Simulation summary

Calculations on SrRa2TeO6 in Fm-3m with r²SCAN yield a highest NQR line (O) of 1.77 MHz.
With r²SCAN, we obtain for SnGaPd6Sr2 in C2/m a states at Fermi level with spin-orbit coupling of 0.33 per eV per atom.
With r²SCAN, we obtain for Al4CrZr in Pmma a formation energy of -0.18 eV/atom.
With r²SCAN, we obtain for ordered Hf0.5Zr0.5Si in Amm2 a field gradient Vzz (Hf) of -4.80 ×10²¹ V/m², a field gradient's asymmetry (Hf) of 0.16, a quadrupole coupling size (Hf) of 391 MHz, a highest NQR line (Hf) of 83.6 MHz, a field gradient Vzz (Zr) of -1.71 ×10²¹ V/m² and a field gradient's asymmetry (Zr) of 0.11.
Calculations on Pd5AlTe in P4/mmm with r²SCAN yield an interband ε2 (3 eV) of 10 and an interband ε2 (5 eV) of 5.8.
Calculations on C2H6MgO6 (magnesium formate dihydrate) in P2_1/c with r2SCAN+rVV10 yield an elastic constant (C44) of 18.5 GPa, an elastic constant (C55) of 15.7 GPa, an elastic constant (C66) of 20.4 GPa, an elastic constant (C15) of -6.1 GPa, an elastic constant (C25) of -2.4 GPa and an elastic constant (C35) of 1.6 GPa.
With r²SCAN, we obtain for Zn5Cu12Ba2 in R-3m a permittivity at 633 nm (ε1) of -15 and a permittivity at 633 nm (ε2) of 12.
Calculations on Sn4GeSe6 in Cc with r2SCAN+rVV10 yield an electrons per atom (filled shells, Se 4p) of 4.5 and a band centre from the valence band top (filled shells, Se 4p) of -2.98 eV.
With r2SCAN+rVV10 shifted to the HSE06 gap, we obtain for PaIn2Hg2I6 in C2/m a refractive index at 589 nm (at 48° from a) of 2.24, a refractive index at 589 nm (at 19° from c) of 2.29 and a refractive index at 589 nm (along b) of 2.39.
Calculations on Sr6As2PI3 in C2/m with r2SCAN + SOC yield a valence spin splitting of 0.00 meV, a valence spin splitting coefficient α of 0.00 eV Å, a conduction spin splitting of 0.00 meV and a conduction spin splitting coefficient α of 0.00 eV Å.
With r2SCAN shifted to the HSE06 gap, we obtain for AlNd2O3N in I4mm a refractive index at long wavelengths of 2.26, an electronic permittivity of 5.09, a refractive index at 589 nm of 2.41, a birefringence at long wavelengths of 0.009, a birefringence at 589 nm of 0.137 and an onset of direct absorption at 1 per μm of 2.13 eV.
With r²SCAN, we obtain for SnPd3Mg2 in R-3m a permittivity at 633 nm (ε1) of -11 and a permittivity at 633 nm (ε2) of 17.